According to HSE06-D3(BJ) on r2SCAN+rVV10 geometries, a bilayer of α-In2Se3-type In2S3 (fourfold side up) on α-In2Se3-type In2S3 (fourfold side down) in AbBcA AcBbA stacking (ε_xx = ε_yy = -4%, atomic planes listed from the bottom, A/B/C for anions and a/b/c for cations) (remark: not checked against measurements; a layer's own planes slip at some shifts, so it may keep its form only by symmetry; sensitive to the layer spacing, which this method didn't relax) has a total energy relative to the AbBcA BaCcB stacking of 116.72 meV per unit cell.